Simulation summary

Formula; Space group; System; Functional; Remark; Result
ordered In0.4Ga0.6P0.2As0.8; R3m, no. 160; -; PBE+D3; without LO-TO splitting; highest zone-center phonon 346 cm⁻¹
Sc3Al2InN6; P31m, no. 157; with the lattice vectors of Ga3Al2InN6; DFT-PBEsol; -; static dielectric constant 10.8
ordered Ba0.5Ca0.5Al3.5Ga0.5; P2, no. 3; -2% (010) biaxial strain; DFT-PBE; doubtful; density of states within about 0.2 eV of the Fermi level 0.233 states/eV per atom
WP2; C2/m; at 1.5 GPa; DFT-r2SCAN; -; density of states within about 0.2 eV of the Fermi level 0.262 states/eV per atom
BaPbZr2O6; Pmm2, no. 25; -1% (001) biaxial strain; DFT-PBEsol; -; "energy relative to the unstrained cell 2.687 meV/atom; mean in-plane stress, positive in tension -2.716 GPa"
beta-Cu2P2O7; C2/m; -; DFT-PBE; -; mean distance from the Cu site to its 6 nearest neighbours 2.241 Å
Ir2NiCu; I4/mmm, no. 139; -; DFT-PBEsol; -; "density of states within about 0.2 eV of the Fermi level 1.348 states/eV per atom; mean Fermi velocity 2.873 10⁵ m/s"
RuNiGa2; P4/mmm, no. 123; under +4.5% shear between [100] and [001]; DFT-PBEsol; doubtful: it includes the strain energy of another functional's geometry; energy relative to the unstrained cell 8.242 meV/atom
La4Y2O9; R3, no. 146; -0.5% (0001) biaxial strain; DFT-PBEsol; -; lowest optical phonon at the zone centre (negative if imaginary) 89.02 cm⁻¹
TiTaCN; R3m, no. 160; -; DFT-r2SCAN; -; "density of states within about 0.2 eV of the Fermi level 0.329 states/eV per atom; mean Fermi velocity 6.702 10⁵ m/s"
GeGaSbTe4; -; ultrathin sheet; DFT-PBE; -; "mean distance to the nearest neighbour 2.898 Å; height between the outermost atoms 10.78 Å; lattice constant a 4.178 Å; mean distance from the Ga site to its 6 nearest neighbours 2.926 Å"
bismuth telluride iodide (BiTeI); -; ultrathin sheet, +1% in-plane biaxial strain; DFT-PBEsol; -; calculated band gap 1.44 eV